Simulation summary

α-cristobalite SiO2(101) surface with 4.9 single silanol groups per nm², band of the O-H stretch of weakly hydrogen-bonded OH bonded to Si (the higher in wavenumber of 2 such; one mode per cell) at the reacting site after the step O-H* + RuCpEt(CO)2 → O-Ru(C5H5)(CO)2* + C2H6, slab model with a cell area of 1.6 nm² by rev-vdW-DF2 (remark: not checked against measurements; the product may have lower forms) => integrated IR absorption intensity per cell, polarised along the surface normal 52 km/mol
In at the coincidence interface of Ir(111) with Ti-terminated TiN(111), one solute atom per 1.02 nm², matched at 16:13 surface cells, rotated by 13.9°, TiN strained by 0.8% and 0.8% by RPBE (remark: not checked against measurements; an idealized interface, with no sites tried inside the TiN) => E_seg at the most favorable segregation site, relative to a substitutional site in bulk Ir (negative if bound) -0.39 eV
N2OSi2 (#36), Ni atom occupying a Si lattice site, spin-polarized, total moment 4 μB at charge state 0 and 3 μB at charge state -1 by DFT-HSE06 (remark: the spin is unsure; such barriers missed their lab check, and real ones can be far lower) => Eb (Marcus), hole capture, q = -1 0.04 eV
loss of one O atom from adsorbed HCOOH to the Rh(111) surface, leaving CHOH* and O*, at a PF3 precoverage of 3.0 per nm², periodic surface cell of 1.01 square nanometres by r2SCAN+rVV10//rev-vdW-DF2 (remark: the same calculation in rev-vdW-DF2 missed its lab check on clean surfaces' barriers; the barrier may be too high, as the path starts above the reactants' lowest state; the slab's lower magnetic state isn't used) => activation barrier relative to the adsorbed reactant 1.04 eV
strontium-doped Hf0.5Zr0.5O2, antipolar orthorhombic phase (Pbca), 3.12% of cation sites doped, 1.56% of oxygen sites vacant as compensation, epitaxially strained to the (001) plane of the polar phase at -1% biaxial strain, in its own lowest-energy orientation, single Zr16Hf15SrO63 SQS by r2SCAN+rVV10 => mean atomic charge of Sr from Bader analysis 1.59 e, mean atomic charge of Hf from Bader analysis 2.72 e, mean atomic charge of Zr from Bader analysis 2.69 e, mean atomic charge of O from Bader analysis -1.36 e
the aqueous equilibrium [TeO(OH)2(H2O)] + C6H6O2 ⇌ [Te(C6H4O2)(OH)2] + 2 H2O, ligand, in any protonation state: catecholate by r2SCAN-D4/SMD//B3LYP-D4 with no outer waters (remark: not checked against measurements, and ωB97M-V/SMD's mean absolute error on binding constants is 9.3 log units) => log K at 25 °C 5.4
amorphous In-Ga-O with In:Ga = 2:1, O atom (neighbours Ga at 1.98 Å (which has 4 O), Ga at 2.16 Å (6 O), In at 2.19 Å (6 O), In at 2.24 Å (5 O); 2.29 Å from the defect) at an O vacancy holding one H (charge +1; as H on metal; the missing O was bonded to 1 In and 2 Ga; nearest metals Ga at 1.8 Å, Ga at 2.0 Å, In at 2.6 Å, In at 3.3 Å and In at 3.3 Å) by LAK on r2SCAN geometries (remark: such values missed their lab check; a learned potential made the glass) => oxygen-17 quadrupolar coupling C_Q 1.42 MHz, asymmetry parameter η of the electric field gradient tensor 0.67
Ni2 adsorbed on clean wurtzite ZnO(10-10), lowest-energy isomer identified, without surface reaction by DFT-PBEsol (remark: the same calculation in r2SCAN+rVV10 missed its lab check) => formation energy per atom relative to the bulk metal 2.11 eV, Eb = (E_slab + n E_atom − E_cluster/slab)/n 3.35 eV
the second transition state in the aqueous cleavage of the Si-O bond of Si(OH)3-OSO2OH (a cluster model of SiO2 in sulfuric acid) by H2PO4⁻, 3 further explicit waters, etchant at 1 mol/L, associative path; at this point: Si-O breaks by ωB97M-V/SMD//B3LYP-D4 => Si-O Wiberg bond order (bond to the leaving group) 0.30, IAO net charge q(Si) of the central atom 1.89 e, net atomic charge of the leaving O from IAO population analysis -0.99 e
HfO2(-111) (monoclinic, hydroxylated, terminal OH 2.3/nm², bridging OH 2.3/nm²), band of the antisymmetric Hf-O stretch of O bonded to three Hf and Mo (mixed with the Hf-O stretch of OH bonded to two Hf; the higher in wavenumber of 2 such; one mode per cell) at the reacting site after the step O-H* + MoF6 → O-MoF5* + HF, slab model with a cell area of 1.3 nm² by rev-vdW-DF2 (remark: other bonds also changed, which the equation doesn't show; the product may have lower forms) => average length of the stretching bonds 2.233 Å
H3PO4-promoted aqueous-phase hydrolysis of the Si-N linkage in the SiF3-NHCH3 cluster representing SiCN, 1 M etchant, 3 more waters treated explicitly, associative channel by ωB97M-V/SMD//B3LYP-D4 (remark: this method missed its lab check) => reactant complex (RC) electronic energy relative to infinitely separated reactants -28.8 kJ mol⁻¹, electronic energy of adduct IM1 with respect to the separated reactants -52.2 kJ mol⁻¹, electronic energy ΔE of the second TS (transfer of 2 H) measured from the separated reactants -41.6 kJ mol⁻¹, electronic energy of the second reaction intermediate (adduct) measured from the reactants at infinite separation -122.7 kJ mol⁻¹, ΔE‡_elec (separated reactants → TS3, Si–O bond formation) -98.3 kJ mol⁻¹, electronic energy of the third intermediate (an adduct) with respect to the isolated reactants -150.2 kJ mol⁻¹
InGaZnO4 (P2/m), Al on Ga's site next to Li on Zn's site, with its cations ordered, net spin 2 μB at charge +1 and 1 μB at charge 0 by HISS (remark: the pair isn't bound at some charges) => mass-weighted lattice relaxation ΔQ between the +1 and 0 charge states 2.99 amu^½ Å, ΔR_max between charge states +1 and 0 0.17 Å
interstitial O near the interface of Al2O3 on GaN(0001), 0.0 Å into the GaN from interface 2, the N face, (000-1), of GaN against Al2O3, bonded to 3 Ga at charge +2, bonded to 3 Al at charge -2 by DFT-HSE06 (remark: one site in one model; a metastable level; not converged with the cell's size; this method missed its lab check) => thermodynamic charge transition level ε(0/-1) referenced to the GaN valence band maximum 2.42 eV, trap level (0/-1) below EC of GaN 0.79 eV, Fermi level above the amorphous Al2O3 VBM at which charge states 0 and -1 have equal formation energy 3.87 eV, Ec − E(0/-1), amorphous Al2O3 1.57 eV
fifth intermediate in the aqueous cleavage of the Si-N bond of Si(CH3)(NH2)2-NHSiH3 (a cluster model of SiCN) by H2F3⁻, 3 further explicit waters, etchant at 1 mol/L, associative path; at this point: adduct by B3LYP-D4/C-PCM => silicon–nitrogen separation along the bond to the leaving group 2.062 Å
(100) surface of β-ZrF4 with one ZrF4 unit added, reaction Zr(HCOO)2* + F* + HCOOH(g) → Zr(HCOO)3* + HF(g) at the added Zr atom (originally bonded to 6 F), in-plane supercell area: 1.54 nm2 by r2SCAN+rVV10 (remark: not checked against measurements) => ΔE_uptake of the ligand -0.07 eV
a single Rh adatom at a B step (with a triangular microfacet) of Ag(111) by DFT-PBEsol (remark: the same calculation in r2SCAN+rVV10 missed its lab check on barriers; the adatom is metastable, as it's lower once it enters or rearranges the surface) => terrace migration energy for hopping, upper terrace 0.040 eV, step-edge diffusion barrier (hopping along the step's foot) 0.485 eV, activation energy for hopping down over the step edge, starting at the upper edge 0.894 eV, Ehrlich–Schwoebel barrier for hopping (step-descent saddle energy minus terrace saddle energy) 0.770 eV, exchange barrier for interlayer transport down the step, measured from the upper-edge site 0.008 eV, Ehrlich–Schwoebel barrier for exchange (step-descent saddle energy minus terrace saddle energy) -0.116 eV
reaction Sc(MeCp)* → Sc(cyclo[C(CH2)CHCHCHCH])* + H* on Sc/Si-terminated ScSi(010) (axes c < a < b) by harmonic transition-state theory on r2SCAN+rVV10//rev-vdW-DF2 (remark: the same calculation in rev-vdW-DF2 missed its lab check on barriers; the barrier may be too low, as DFT didn't follow the whole path) => log10(kf/s⁻¹) at 200 °C 8.0, log10(kf/s⁻¹) at 300 °C 8.7, log10(kf/s⁻¹) at 400 °C 9.3, log10 of the reverse reaction rate per site in s⁻¹ at unit coverages and 300 °C 5.2
Se-site Pb in free-standing 2H-MoSe2 single layer by DFT-HSE06 (remark: such sites, shapes and spins missed their lab check) => total spin moment, charge state +1 1 μB, minimum Pb–Mo distance for defect charge +1 3.14 Å, Bader net charge on lead in charge state +1 0.64 e, total spin moment, charge state 0 2 μB, minimum Pb–Mo distance for defect charge 0 3.06 Å, Bader net charge on lead in charge state 0 0.52 e
perovskite cell of 8 BaTiO3 units with co-substitution of 2 Ba by Nd and 2 Ti by Al, a single stress-free quasirandom cell with Cm symmetry, pseudocubic lattice constants a ≤ b ≤ c by DFT-PBEsol (remark: not checked against measurements; the cell is polar, so this may be a frozen ferroelectric's response; includes local shifts around the defects) => ionic dipole moment per unit volume from formal charges 12.2 μC/cm²
Ge-I, Sb–vacancy pair (Sb_Ge–Vac_Ge), at the measured lattice, charge -1, spin 1, about C3v symmetry, nucleus: Ge with 3 Ge at 2.48 to 2.50 Å, with the most spin, mean of 3 alike by r2SCAN on HSE06 geometries (remark: the ground state is unsure; probably depends on the cell's size) => net spin within the atom's Voronoi cell 0.202 electrons
amorphous indium gallium zinc oxide with an atomic ratio of In:Ga:Zn = 1:3:2, In atom (bonded to 6 O; to 5 O without the defect; 2.75 Å from the defect) at interstitial H (charge -1; as a hydroxyl; nearest metals Ga at 2.4 Å, Ga at 2.7 Å, Ga at 2.7 Å, In at 2.7 Å and In at 2.8 Å) by LAK on r2SCAN geometries (remark: such values missed their lab check, which had only other elements; a learned potential made the glass; metals trap two of the electrons, and in HSE06 such forms are almost never as stable as charge +1) => ¹¹⁵In C_Q 229 MHz
hexagonal La2O3(0001) with no adsorbates, etch step HF(g) → F (on 1 La) + H (on 1 O) (HF splitting its H-F bond, starting over La and O), lateral cell size: 1.20 nm² by r2SCAN+rVV10 (remark: not checked against measurements; no saddle was found) => activation energy Ea referenced to the path's starting point 0.00 eV
amorphous Ga-Zn-O with Ga:Zn = 1:2, Ga atom (neighbours O at 1.82, 1.83 and 1.85 Å; H at 1.71 Å; nearest metal Zn at 3.07 Å; 1.71 Å from the defect) at an O vacancy holding one H (charge +1; as H on metal; the missing O was bonded to 3 Ga; nearest metals Ga at 1.8 Å, Ga at 1.9 Å, Ga at 2.5 Å, Zn at 3.4 Å and Zn at 3.6 Å) by HSE06 on r2SCAN geometries (remark: such values missed their lab check; a learned potential made the glass; includes a lasting rearrangement of the glass) => quadrupole interaction constant C_Q of the ⁷¹Ga nucleus 23.9 MHz, asymmetry parameter η of the electric field gradient tensor 0.58
amorphous Ga-Zn-O with Ga:Zn = 5:1, O atom (bonded to 2 Ga and 1 Zn; 3.67 Å from the defect) at an O vacancy (charge +2; the missing O was bonded to 4 Ga; nearest metals Ga at 2.0 Å, Ga at 2.1 Å, Ga at 2.3 Å, Ga at 2.4 Å and Ga at 3.6 Å) by DFT-r2SCAN (remark: such values missed their lab check; a learned potential made the glass) => oxygen-17 quadrupolar coupling C_Q 5.58 MHz, asymmetry parameter η of the electric field gradient tensor 0.71